Simulation summary

We ran PBEsol on r2SCAN+rVV10 geometries on a metal-ferroelectric-metal stack of (001)-oriented P4mm PbTiO3 and Cu(001) electrodes at zero bias (17 cation planes thick, ending in TiO2, fcc Cu strained to fit the film, abrupt single-domain model) (remark: the same calculation in r2SCAN+rVV10 missed its lab check; the electrode is strained by up to 8.7%; carriers spilled into the film in r2SCAN+rVV10, so barriers and fields reflect a pinned band edge, not the interface; includes any change in the interface's bonding) and found that its n-type SBH difference between polarization states (away from minus toward the electrode) is 0.91 eV. We ran PBEsol with a finer k-mesh on r2SCAN+rVV10 geometries on a ferroelectric o-phase (Pca21) HfO2 (111) layer between two grounded Ru (0001) contacts (6 cation planes thick, hcp Ru strained to fit the film, abrupt single-domain model, polarization counted from cubic fluorite, with 1/2 O removed and 1/2 F added for each outermost cation at its top interface, at the top electrode) (remark: the same calculation in r2SCAN+rVV10 missed its lab check; includes any change in the interface's bonding) and found that its n-type SBH difference between polarization states (away from minus toward the electrode) is -0.31 eV. We ran PBEsol with a finer k-mesh on r2SCAN+rVV10 geometries on a shorted MFM capacitor with a Pca21 ZrO2(001) ferroelectric layer and LaNiO3(001) electrodes (LaO termination) (8 cation planes thick, cubic perovskite LaNiO3 strained to fit the film, abrupt single-domain model, polarization counted from cubic fluorite) (remark: the same calculation in r2SCAN+rVV10 missed its lab check; the electrode is strained by up to 5.7%; an electrode reconstructed; includes any change in the interface's bonding) and found that its n-type SBH difference between polarization states (away from minus toward the electrode) is 0.34 eV. We ran RPBE on r2SCAN+rVV10 geometries on a shorted MIM capacitor with a wurtzite Al0.67Sc0.33N(0001) dielectric and W(110) electrodes (8 cation planes thick, ordered alloy with zigzag chains of the rarer cation, bcc W strained to fit the film, abrupt single-domain model, with 2/3 N added for each outermost cation at its top interface, at the bottom electrode) (remark: the same calculation in r2SCAN+rVV10 missed its lab check; an electrode reconstructed; includes any change in the interface's bonding) and found that its n-type SBH difference between polarization states (away from minus toward the electrode) is -0.47 eV. When a ferroelectric o-phase (Pca21) Hf0.5Zr0.5O2 (001) layer between two grounded Mo (110) contacts (8 cation planes thick, ordered alloy, bcc Mo strained to fit the film, abrupt single-domain model, polarization counted from cubic fluorite, with 1/2 O removed for each outermost cation at its top interface, at the top electrode) is calculated with RPBE on r2SCAN+rVV10 geometries (remark: the same calculation in r2SCAN+rVV10 missed its lab check; includes any change in the interface's bonding), the n-type SBH difference between polarization states (away from minus toward the electrode) is 0.35 eV. When a shorted capacitor of polar (Pca21) HfO2 (001) between Ti-ended TiN(111) electrodes (8 cation planes thick, rock-salt TiN strained to fit the film, abrupt single-domain model, polarization counted from cubic fluorite, with 1/2 O removed and 1/2 N added for each outermost cation at its top interface, at the bottom electrode) is calculated with LDA on r2SCAN+rVV10 geometries (remark: the same calculation in r2SCAN+rVV10 missed its lab check; a band edge is near the Fermi level in r2SCAN+rVV10, so carriers may spill into the film; electrons in the film probably pin an interface's barrier; includes any change in the interface's bonding), the n-type SBH difference between polarization states (away from minus toward the electrode) is -0.22 eV. When the TiN/o-ZrO2/TiN stack in short circuit ((001)-oriented Pca2_1 film, Ti-terminated (111) electrodes) (8 cation planes thick, rock-salt TiN strained to fit the film, abrupt single-domain model, polarization counted from cubic fluorite, with 1 O removed for each outermost cation at its top interface, at the bottom electrode) is calculated with TASK on r2SCAN+rVV10 geometries (remark: the same calculation in r2SCAN+rVV10 missed its lab check; a band edge is near the Fermi level in r2SCAN+rVV10, so carriers may spill into the film; electrons in the film probably pin an interface's barrier; includes any change in the interface's bonding), the n-type SBH difference between polarization states (away from minus toward the electrode) is 0.75 eV. We ran LDA on r2SCAN+rVV10 geometries on a shorted capacitor of polar (Pca21) Hf0.5Zr0.5O2 (001) between Co-ended CoSi2(001) electrodes (8 cation planes thick, ordered alloy, fluorite-type CoSi2 strained to fit the film, abrupt single-domain model, polarization counted from cubic fluorite) (remark: the same calculation in r2SCAN+rVV10 missed its lab check; the electrode is strained by up to 5.1%; includes any change in the interface's bonding) and found that its n-type SBH difference between polarization states (away from minus toward the electrode) is -1.45 eV.